CuAu2Te4 [C2/m, no. 12]
functional: DFT (r2SCAN)
interband ε2 (0.5 eV): 116
interband ε2 (0.75 eV): 76
interband ε2 (1 eV): 46
interband ε2 (1.25 eV): 24
interband ε2 (1.5 eV): 14
interband ε2 (2 eV): 6.4